Calculations on spinel CdIn2O4 with HSE06 (remark: or more) yield a HSE06 minimum direct CB1–CB2 splitting near the CBM of 3 eV.

Calculations on cubic HgIn2O4 [Fd-3m, cubic] with HSE06 (remark: or more) yield a HSE06 minimum direct CB1–CB2 splitting near the CBM of 3 eV.